Computed values

P substituting for Sb in Ga4N2AsSb (P-4m2) (1 in 4) was studied in rev-vdW-DF2 (remark: doubtful), where its density of electronic states g(E) within roughly 0.4 eV on either side of the Fermi level equals 0.160 states/eV per atom.

A substitutional Ga impurity at the Si site (site 7 of 8) in Si8Ge5Sn3 (No. 8) (1 in 16) was studied in MS1, where its density of electronic states g(E) within roughly 0.4 eV on either side of the Fermi level equals 0.085 states/eV per atom.

A substitutional Ga impurity at the Sn site in InSnSb (No. 156) (16.7% Ga) was studied in r²SCAN-L, where its density of electronic states g(E) within roughly 0.4 eV on either side of the Fermi level equals 0.377 states/eV per atom.

A substitutional Ni impurity at the Co site in U2Co3Si (No. 194) (16.7% Ni) was studied in DFT (LDA), where its density of electronic states g(E) within roughly 0.4 eV on either side of the Fermi level equals 1.570 states/eV per atom.